{"formula": "Cs2LiAlCl6", "sg": "Fm-3m", "xc": "vdW-DF-cx", "remark": "doubtful", "hole effective mass (harmonic mean over directions) [m0]": 1.332}
{"formula": "Ti3S2O4", "sg": "C2/m", "xc": "TM", "hole effective mass (harmonic mean over directions) [m0]": 0.580}
{"formula": "BaLiN", "sg": "I4mm", "xc": "OFR2", "hole effective mass (harmonic mean over directions) [m0]": 0.754}
{"formula": "ScBN2", "sg": "R3m, no. 160", "xc": "LAK", "hole effective mass (harmonic mean over directions) [m0]": 0.646}
{"formula": "PbSr3Te4", "sg": "Pmmm, no. 47", "xc": "DFT (r2SCAN)", "hole effective mass (harmonic mean over directions) [m0]": 0.237}
{"formula": "AlGeO3", "sg": "P-31m", "xc": "DFT (PBEsol)", "hole effective mass (harmonic mean over directions) [m0]": 0.644, "G_Hill [GPa]": 70.95, "Young's modulus (Voigt–Reuss–Hill average) [GPa]": 181.3, "elastic tensor component C11 [GPa]": 310.3, "elastic tensor component C12 [GPa]": 86.83}
{"formula": "CdCa2Se3", "sg": "Immm, no. 71", "xc": "DFT (r2SCAN)", "remark": "doubtful", "hole effective mass (harmonic mean over directions) [m0]": 0.510}
{"formula": "AgBS2", "sg": "C2/c, no. 15", "xc": "r²SCAN+rVV10", "hole effective mass (harmonic mean over directions) [m0]": 0.790}